First-principles data

## Al₂ZnIr₃ (P4/mmm)
HSE06, intrinsic part, bands filled at 300 K results
intrinsic spin Hall conductivity calculated with HSE06: 76 ħ/e S/cm
HSE06 intrinsic SHC for a spin current polarized along its flow direction: 38 ħ/e S/cm

## CaSrP₂O₇ (C2)
r2SCAN meta-GGA results
high-frequency dielectric constant ε∞: 2.62
lowest zone-center optical phonon frequency: 63 1/cm
top of the phonon spectrum at Γ with the LO–TO correction applied: 1216 1/cm

## Au₄Sc (I4/m)
r2SCAN meta-GGA results
volumetric mass density: 15.62 g/cm^3
formation energy ΔEcp relative to the most competing phases: -37 meV/atom
cohesive energy per atom: 4.13 eV/atom
total density of states (TDOS) at EF: 0.29 per eV per atom

## MoP₂Se₂ (P6₃/mmc)
HSE06 hybrid DFT results
theoretical VBM–CBM gap: 1.13 eV

## Ba₂Si₂HF (R3m)
r2SCAN meta-GGA results
heat of formation: -1.35 eV/atom

## La₂OSeF₂ (R3̄m)
r2SCAN+rVV10 results
volumetric mass density: 6.21 g/cm^3
formation energy ΔEcp relative to the most competing phases: 12 meV/atom
cohesive energy per atom: 6.43 eV/atom

## CdZr₂Te (Fm3̄m)
r2SCAN+rVV10, from the optical spectrum results
Drude plasma energy ħω_p: 4.23 eV

## delafossite AgCrO2 (R-3m)
r2SCAN+U+rVV10 results
minimum splitting between the top two valence bands near the VBM: 0.18 eV
lowest hole effective mass in any crystal direction: 1.96 m_e
highest hole effective mass in any crystal direction: 2.61 m_e
splitting between the top two valence bands at the VBM: 0.52 eV